With r2SCAN, we obtain for hexagonal V2GeN [P6_3/mmc] a density of 6.58 g/cm³, an energy above competing phases of 50 meV/atom, a cohesive energy of 5.31 eV/atom and a states at Fermi level of 0.42 per eV per atom.
Calculations on the (10-11) surface of TiVGeC [P-3m1] with r2SCAN yield a surface energy of 2.10 J/m².
Calculations on tetragonal LiIn2AsS2 [I-4m2] with r2SCAN+rVV10 yield a volume of 24.2 Å³ per atom.
Calculations on monoclinic NaCo2S4 [Pm] with r2SCAN yield a bulk modulus of 53 GPa.
Calculations on Nb5Ge3 [I4/mcm] with r2SCAN yield a bulk modulus of 190 GPa.
Calculations on orthorhombic iron diboride [Pnma] with r2SCAN yield a shear modulus of 255 GPa and a Young's modulus of 608 GPa.
With r2SCAN+U, we obtain for rhombohedral MgMnTi2O6 [R-3] a magnetic moment of 0.00 μB per atom.
With r2SCAN, we obtain for rhombohedral CuFeO3 [R-3] a formation energy of -1.13 eV per atom.